Simulation summary

Task: estimate the DFT (r2SCAN) result for V2Ni3 in Cmcm.
Answer: aggregate compressional wave velocity VP 6.263 km/s, aggregate shear-wave velocity VS 3.039 km/s and θD from the mean sound velocity 450.5 K

Task: estimate the DFT (PBEsol) result for PdPt2Al in P4/mmm.
Answer: length of lattice vector a 3.885 angstrom, unit cell dimension c 3.821 angstrom, theoretical density 15.08 g cm⁻³ and mean NN distance 2.724 angstrom

Task: estimate the DFT (r2SCAN) result for Pb2CrWO6 in Fm-3m (uniaxially strained by -0.8% along [110]).
Answer: N(E) within ~0.2 eV of EF 0.221 states/eV per atom, spin polarization near the Fermi level -99.93 %, largest local spin magnetic moment μ_spin 2.577 μB, energy relative to the unstrained structure 0.555 meV/atom and uniaxial stress (tension positive) -1.647 GPa

Task: estimate the DFT (LDA) result for Ba2GaO3Br in P4/nmm (remark: doubtful: it includes the strain energy of another functional's geometry).
Answer: heat of formation -2.6 eV/atom

Q: What does DFT (r2SCAN) give for InMoN2 in Pmm2?
A: The theoretical density is 6.929 g cm⁻³, the mean NN distance is 2.176 angstrom, the length of lattice vector a is 2.741 angstrom, the length of lattice vector b is 2.961 angstrom, the unit cell dimension c is 7.051 angstrom and the ⟨dNN⟩ (In site, 6-fold coordination) is 2.571 angstrom.

Q: What does DFT (r2SCAN) give for GeCu2O4 in C2/c (ε_biax = -1% in the (110) plane)?
A: The volume is 11 Å^3/atom.

Q: What does DFT (LDA) give for Mn3AgAl4 in Pmmm?
A: The N(E) within ~0.2 eV of EF is 0.909 states/eV per atom, the spin polarization near the Fermi level is -56.43 % and the largest local spin magnetic moment μ_spin is 1.557 μB.

Q: What does DFT (r2SCAN) give for ordered Cd0.6Hg0.4Te in Imm2?
A: The hole conductivity effective mass (directional harmonic mean) is 0.113 mₑ, the modulus of rigidity (Hill average) is 13.99 GPa, the aggregate Young's modulus Y (VRH) is 37.62 GPa, the ν (Hill average) is 0.345 and the aggregate compressional wave velocity VP is 3.024 km/s.

Q: What does mBEEF give for Al2Ga2S5Se in C2?
A: The volume is 18 Å^3/atom.

Task: estimate the DFT (PBEsol) result for La2BiTe in Cmme (ε_biax = +0.75% in the (001) plane).
Answer: N(E) within ~0.4 eV of EF 0.531 states/eV per atom, energy relative to the unstrained structure 1.181 meV/atom and ⟨σ∥⟩ (tension positive) 0.734 GPa

Task: estimate the DFT (PBEsol) result for YAuOS in Cmme (ε_biax = +2% in the (001) plane).
Answer: theoretical direct band gap 0.408 eV

Q: What does hybrid DFT (HSE06) give for Pb4Cd2Te5Se in C2/m (ε_biax = -3% in the (001) plane)?
A: The theoretical direct band gap is 0.665 eV, the energy relative to the unstrained structure is 11.90 meV/atom and the ⟨σ∥⟩ (tension positive) is -2.068 GPa.

Task: estimate the PET-OMat-S (machine-learned potential) result for ZrHfCu in P4/mmm.
Answer: modulus of rigidity (Hill average) 48.22 GPa, aggregate Young's modulus Y (VRH) 126.0 GPa, ΔE relative to P4/nmm 0.31 meV/atom, ν (Hill average) 0.306, aggregate compressional wave velocity VP 4.223 km/s and aggregate shear-wave velocity VS 2.233 km/s

Q: What does MGGAC give for Ca2RhZnO6 in C2/m (under 5 GPa)?
A: The total magnetic moment per atom is 0.3 μ_B/atom.

Q: What does DFT (LDA) give for HfWMn4 in F-43m (remark: doubtful: it includes the strain energy of another functional's geometry)?
A: The heat of formation is -0.2 eV/atom.

Task: estimate the PET-OMat-S (machine-learned potential) result for MnFeAu4Pd3 in P-1 (ordering with P-1 symmetry, 100% of pairs unlike).
Answer: aggregate shear-wave velocity VS 1.685 km/s and θD from the mean sound velocity 224.1 K

Task: estimate the hybrid DFT (HSE06) result for MgMnIrPt in F-43m (remark: not the ground state).
Answer: min. optical phonon freq. at Γ (imag. as negative) 133.2 cm-1

Q: What does DFT (PBEsol) give for Cu4LiAl in C2/m?
A: The N(E) within ~0.2 eV of EF is 0.293 states/eV per atom.

Q: What does MACE-MPA-0 (machine-learned potential) give for MoAg2Co in Cmcm (remark: without LO-TO splitting)?
A: The ω_max(Γ) is 222 cm-1.

Q: What does DFT (r2SCAN) give for Ti3ZrBi2P2 in P-3m1 (P3m1 order with 4% unlike pairs) (remark: doubtful: a label or description may not fit the structure that was computed)?
A: The N(E) within ~0.4 eV of EF is 0.477 states/eV per atom and the energy per atom referenced to the P3m1-ordered phase with 27% unlike pairs is 2.582 meV/atom.

Q: What does DD-r2SCANH give for C7H5F2NO in P21 (under 2 GPa)?
A: The theoretical direct band gap is 6.427 eV.

Task: estimate the BLYP result for monoclinic niobium ditelluride in C2/m.
Answer: N(E) within ~0.2 eV of EF 0.452 states/eV per atom

Q: What does hybrid DFT (HSE06) give for KSeO4 in P-1 (uniaxially strained by +0.75% along [100])?
A: The length of lattice vector a is 5.439 angstrom, the length of lattice vector b is 6.248 angstrom, the unit cell dimension c is 6.942 angstrom, the theoretical density is 2.757 g cm⁻³, the mean NN distance is 1.769 angstrom and the distance from oxygen to the closest atom in its first coordination shell is 1.447 angstrom.

Task: estimate the hybrid DFT (HSE06) result for purple plague (AuAl2) in Fm-3m (+2% biaxial strain in the (111) plane).
Answer: N(E) within ~0.2 eV of EF 0.263 states/eV per atom and Fermi-surface average of vF 12.40 10⁵ m/s